{"compound": "Y₂ZnSi (yttrium zinc silicide)", "space_group": "#123", "method": "r2SCAN", "average electron speed at the Fermi level [10⁵ m/s]": 4.019}
{"compound": "Si2BGe", "space_group": "C2/m", "system": "on the lattice of Si2CGe", "method": "MS1", "average electron speed at the Fermi level [10⁵ m/s]": 8.362}
{"compound": "Sn-Zn compound SnZn₃", "space_group": "#221", "method": "PBEsol", "remark": "doubtful", "average electron speed at the Fermi level [10⁵ m/s]": 13.16}
{"compound": "Cu-Co-Pt-Pd compound CuCoPtPd", "space_group": "#47", "method": "r2SCAN-L", "remark": "doubtful", "average electron speed at the Fermi level [10⁵ m/s]": 3.180}
{"compound": "HfZrN₂ (hafnium zirconium nitride)", "space_group": "#187", "system": "P3m1 before relaxation", "method": "vdW-DF2", "remark": "doubtful", "average electron speed at the Fermi level [10⁵ m/s]": 4.579}
{"compound": "Pt-Ni compound PtNi", "space_group": "#59", "system": "-1% uniaxial strain parallel to [001]", "method": "PBEsol", "remark": "doubtful", "average electron speed at the Fermi level [10⁵ m/s]": 2.552}
{"compound": "PbSiC2", "space_group": "Pmm2", "system": "at 0.5 GPa", "method": "rev-vdW-DF2", "remark": "doubtful", "average electron speed at the Fermi level [10⁵ m/s]": 7.077}
{"compound": "Gd-Sn compound GdSn₃", "space_group": "#221", "method": "LDA (VWN)", "remark": "not the ground state; doubtful", "average electron speed at the Fermi level [10⁵ m/s]": 4.994}